Calculated properties

Na2CoSi4O10 [P-1] was studied in r²SCAN+U and HSE06, where its highest polar longitudinal frequency equals 1186 cm-1.